DFT results

| crystal | system | method | remark | result |
|---|---|---|---|---|
| AuSn4(010) grown on Ta(100) | - | r2SCAN+rVV10 | - | work of interfacial separation 2.92 J/m^2; d_min (film–substrate) 2.73 angstrom; work function of the film minus that of the substrate 0.44 eV |
| P6/mmm NbAu2(10-11) on P63mc AlN(10-10) | - | r2SCAN+rVV10 with HSE06 band edges | this method failed a lab check: a barrier's change between two metals on one substrate | Schottky barrier Φn 2.91 eV; Schottky barrier Φp 2.74 eV |
| rock salt-structured TaN(001) covered by Mo(110) | - | r2SCAN+rVV10 | - | contact angle 83 degrees; interface spacing 2.10 angstrom |
| Ni3B/AlGaSb2(110) interface | - | r2SCAN with HSE06 band edges | this method failed its lab check | Schottky barrier Φn 0.39 eV; Schottky barrier Φp 0.45 eV |
| Al replacing Ge or Si at the interface between Ge and the Si(110) substrate | areal density 1.59 × 10¹⁴ cm⁻² | r2SCAN meta-GGA | - | segregation energy from bulk Si -0.58 eV; segregation energy from bulk Ge 0.06 eV; impurity energy in bulk germanium relative to bulk silicon -0.65 eV |
| Fm-3m AgCl(100) on C2/c Li3TaO4(001) | - | r2SCAN+rVV10 | - | work of interfacial separation 0.51 J/m^2; d_min (film–substrate) 2.40 angstrom; interface dipole potential step ΔV 0.16 eV |
| In0.9375Al0.0625As0.5625P0.4375/InP, (001) orientation, at the in-plane lattice constant of InP | - | HSE06 + spin-orbit coupling | - | conduction-band edge of the second layer above that of the first layer 0.178 eV; valence-band edge of the first layer above that of the second layer 0.313 eV; calculated band gap Eg of the first layer 0.893 eV; calculated band gap Eg of the second layer 1.384 eV |
| YSi/Si(110) interface, with P segregation | - | r2SCAN meta-GGA | - | interfacial energy 0.60 J/m^2 |
| TiPdGe/Cd2SeTe(001) interface | - | r2SCAN with HSE06 band edges | this method failed its lab check | Schottky barrier Φn 0.00 eV; Schottky barrier Φp 1.10 eV |
| RuGa/AlN(0001) interface | - | r2SCAN with HSE06 band edges | this method failed its lab check | Schottky barrier Φn 2.50 eV; Schottky barrier Φp 3.11 eV |
| PbSnO3/LaScO3, (001) orientation, at the in-plane lattice constant of NdScO3 | - | a dielectric-dependent hybrid + spin-orbit coupling | this method failed a lab check: barrier for electrons | conduction-band edge of the second layer above that of the first layer 2.474 eV |
| Sr(0001) grown on t-HfO2(101) | - | r2SCAN+rVV10 | - | d_min (film–substrate) 2.49 angstrom; interface dipole potential step ΔV -0.04 eV |
| V(110) grown on ZnGeO3(0001) | - | r2SCAN+rVV10 | this method failed a lab check: work of separation | work of interfacial separation 1.75 J/m^2 |
| TiAl3(112) grown on ScAl3N4(010) [wurtzite (11-20)] | - | r2SCAN+rVV10 | this method failed a lab check: work of separation | work of interfacial separation 2.14 J/m^2 |
| SrTiO3(100) grown on BiOCl(001) | - | r2SCAN+rVV10 | - | work of interfacial separation 0.56 J/m^2; d_min (film–substrate) 2.69 angstrom; interface dipole potential step ΔV 0.76 eV |
| CuScO2(11-20) grown on Ge(100) | - | r2SCAN+rVV10 with HSE06 band edges | - | valence-band edge of the film above that of the substrate -1.87 eV; conduction-band edge of the film above that of the substrate 1.11 eV |
| ScAl3 on AlGaN2(0001) | - | r2SCAN meta-GGA | - | interfacial energy 1.04 J/m^2 |
| TiAl(101) on Sr-ended SrHfO3(010) (orthorhombic perovskite structure) | - | r2SCAN+rVV10 | this method failed a lab check: a work of adhesion's change between two substrates | work of separation (WoS) 1.16 J/m^2; work of adhesion (limited to the metal's work of cohesion) 1.16 J/m^2; contact angle 116 degrees |
| MgSc2S4(110) grown on cubic CdS(110) | - | r2SCAN+rVV10 with HSE06 band edges | - | valence-band edge of the film above that of the substrate 0.38 eV; conduction-band edge of the film above that of the substrate 0.88 eV |
| ML GaTe/TaSe2 interface | - | r2SCAN+rVV10 with HSE06 band edges | this method failed a lab check: a barrier's change between two contacts, against spectra | Schottky barrier Φn 1.664 eV; Schottky barrier Φp 0.459 eV |
| Ta2O5(111) covered by W(110) | - | r2SCAN+rVV10 | this method failed a lab check: a work of adhesion's change between two substrates | work of separation (WoS) 1.81 J/m^2; work of adhesion (limited to the metal's work of cohesion) 1.81 J/m^2; contact angle 122 degrees |
| NiSi/InAs(001) interface | - | r2SCAN with HSE06 band edges | this method failed a lab check: a barrier's change between two contacts on one III–V crystal; this method failed a lab check: a barrier's change between two nitrides or other such compounds on Si or Ge | Schottky barrier Φn -0.35 eV; Schottky barrier Φp 0.60 eV |
| Ti3Pt5/4H-SiC(0001) interface | - | r2SCAN with HSE06 band edges | this method failed its lab check | Schottky barrier Φn 1.47 eV; Schottky barrier Φp 1.67 eV |
| Be(0001) grown on cubic CdS(110) | - | r2SCAN+rVV10 | this method failed a lab check: work of separation | work of interfacial separation 0.78 J/m^2 |